Calculated properties

[DFT (LDA)] Sn2SiSe3S in Cm, Cm order with 33% unlike pairs (remark: doubtful: it includes the strain energy of another functional's geometry): energy relative to the Cm order with 56% unlike pairs = -7.255 meV/atom